Zr3TiO (space group Pm-3m)
functional: PET-OMat-S (machine-learned potential)
remark: without LO-TO splitting
maximum zone-center phonon frequency (no LO-TO splitting): 475 cm^-1

AlB5N6 (space group P3m1)
functional: PBEsol
average volume per atom: 7 Å³ per atom